At the r2SCAN meta-GGA level, orthorhombic Zr<sub>6</sub>FeZn<sub>5</sub> (Immm, orthorhombic) (remark: doubtful: it includes the strain energy of another functional's geometry) shows an energy of formation of -0.26 eV per atom.